Calculated properties

Crystal; Symmetry; System; Method; Result
TaN; -; (11-20) film, about 7 Å thick, with V for the outermost Ta; DFT (LDA); net spin moment 0.25 μB per atom
MgCu2-type ScAl₂; -; -; WC; density of states within about 0.4 eV of the Fermi energy 0.544 states/eV per atom
Cs₂SBr₃I₃; R3m; -; SevenNet-l3i5+D3(BJ) (machine-learned potential); "single-crystal elastic constant C44 2.64 GPa; ω_max(Γ) of the simulation cell 230.9 cm⁻¹"
Sc4InN5; Immm; (010) surface, 6.8 Å film; DFT (r2SCAN); ionization potential 3.92 eV
tin(II) fluoride(001) surface; P4₁2₁2; film 6.4 angstroms in thickness; RPBE; ionization potential 5.48 eV
ordered Mg₀.₅Zn₀.₅S₀.₅Se₀.₅(11-20) surface; P3m1; film 6.1 angstroms in thickness; DFT-PBE; "average nearest-neighbour interatomic distance 2.366 Å; film thickness (nucleus to nucleus) 4.365 Å; minimum nearest-neighbour distance 2.262 Å"
ordered NiP₀.₅As₀.₅(010) surface; C2/m; film 3.5 angstroms in thickness; RPBE; workfunction 4.62 eV
titanium(IV) sulfide; -; Sb on the Ti site in a sheet, substitution level 1/12; MACE-MPA-0 (machine-learned potential); substitutional energy 3.75 eV